{"formula": "PtRhSr2", "sg": "No. 38", "xc": "DFT (r2SCAN)", "rhodium 4d occupation number per atom": 8.8, "rhodium 4d band centre (filled states only, Fermi level at zero) [eV]": -1.75, "platinum 5d occupation number per atom": 9.3, "platinum 5d band centre (filled states only, Fermi level at zero) [eV]": -3.06}